{"compound": "tetragonal ZrTiAg (100) surface", "space_group": "I4mm, tetragonal", "system": "9.3 Å thin film", "method": "v2-sregTM", "near-Fermi-level density of states (DOS, window half-width ≈ 0.2 eV) [states/eV per atom]": 1.192}
{"compound": "tetragonal Zr₄PtSi (101) surface", "space_group": "P4/mcc, tetragonal", "system": "8.3 Å thin film", "method": "WC", "near-Fermi-level density of states (DOS, window half-width ≈ 0.2 eV) [states/eV per atom]": 1.047}
{"compound": "triclinic Cu₈GaAl₂ (100) surface", "space_group": "P-1, triclinic", "system": "10.6 Å thin film", "method": "r2SCAN", "near-Fermi-level density of states (DOS, window half-width ≈ 0.2 eV) [states/eV per atom]": 0.322}
{"compound": "cubic TaTcIrAl", "space_group": "F-43m, cubic", "method": "LDA", "near-Fermi-level density of states (DOS, window half-width ≈ 0.2 eV) [states/eV per atom]": 0.055}
{"compound": "cubic NbMo", "space_group": "Fd-3m, cubic", "method": "PBEsol", "near-Fermi-level density of states (DOS, window half-width ≈ 0.2 eV) [states/eV per atom]": 0.633, "mean carrier speed at the Fermi energy [10⁵ m/s]": 7.855, "Voigt–Reuss–Hill shear modulus [GPa]": 87.44, "modulus of elasticity (Hill average) [GPa]": 233.2, "elastic tensor component C11 [GPa]": 406.4, "elastic tensor component C12 [GPa]": 147.1}
{"compound": "AuAg4", "system": "(110) film, about 9 Å thick ({210} on the underlying cubic axes), with Cu for the outermost Ag", "method": "BEEF-vdW", "remark": "doubtful", "near-Fermi-level density of states (DOS, window half-width ≈ 0.2 eV) [states/eV per atom]": 0.313}
{"compound": "LaCoGeN", "space_group": "P4/nmm", "method": "r2SCAN", "near-Fermi-level density of states (DOS, window half-width ≈ 0.2 eV) [states/eV per atom]": 0.454}
{"compound": "CaCo2B2N", "space_group": "I4/mmm", "system": "(100) surface, 6.9 Å film", "method": "r2SCAN", "near-Fermi-level density of states (DOS, window half-width ≈ 0.2 eV) [states/eV per atom]": 0.340, "largest single-site spin moment (m_max) [μ_B]": 1.425}
{"compound": "hexagonal YPdZn (10-10) surface", "space_group": "P-62m, hexagonal", "system": "18.7 Å thin film", "method": "r2SCAN", "near-Fermi-level density of states (DOS, window half-width ≈ 0.2 eV) [states/eV per atom]": 0.703}
{"compound": "In4GaTe5", "space_group": "Immm", "method": "HSE12s", "remark": "doubtful", "near-Fermi-level density of states (DOS, window half-width ≈ 0.2 eV) [states/eV per atom]": 0.405}
{"compound": "tetragonal CoNiCuAl₃", "space_group": "P4mm, tetragonal", "method": "PBEsol+SOC", "near-Fermi-level density of states (DOS, window half-width ≈ 0.2 eV) [states/eV per atom]": 0.329, "largest single-site spin moment (m_max) [μ_B]": 0.384, "largest single-atom μ_orb (magnitude) [μ_B]": 0.011}
{"compound": "Sc2Ag3", "space_group": "I4/mmm", "system": "(110) surface, 9.8 Å film", "method": "LDA", "near-Fermi-level density of states (DOS, window half-width ≈ 0.2 eV) [states/eV per atom]": 0.876}